{"formula": "Hf₂ZrSe₃S₂Te", "case": "2D sheet", "xc": "DFT-LDA", "remark": "doubtful: it includes the strain energy of another functional's geometry", "alloy formation energy referenced to the corresponding Hf₂ZrS₅Te and Hf₂ZrSe₅Te sheets [meV atom⁻¹]": -2.739}